Simulation summary

[r2SCAN+rVV10] a shorted capacitor of polar (Pca21) Hf0.5Zr0.5O2 (001) between CoSi2(110) electrodes, 8 cation planes thick, ordered alloy, fluorite-type CoSi2 strained to fit the film, abrupt single-domain model, polarization counted from cubic fluorite, at the interface that the polarization points toward (remark: not checked against measurements; the film reconstructed here): areal density of Hf(film)–Si(electrode) contacts = 8.8 per nm², shortest contact distance between film Hf and electrode Si atoms = 2.81 angstrom, ⟨d⟩ of Hf(film)–Si(electrode) contacts = 3.07 angstrom, areal density of Hf(film)–Co(electrode) contacts = 3.8 per nm², shortest contact distance between film Hf and electrode Co atoms = 3.16 angstrom, ⟨d⟩ of Hf(film)–Co(electrode) contacts = 3.42 angstrom